Computed values

silver bromide (AgBr2) (C2/m, no. 12) was studied in r²SCAN+D4, where its volume equals 27.7 Å³/atom.

Within PBEsol, from the optical spectrum, LiYPt2 (Fm-3m) (wavelength: 633, thickness: 10) is found to have a plasma energy of the free electrons of 4.88 eV.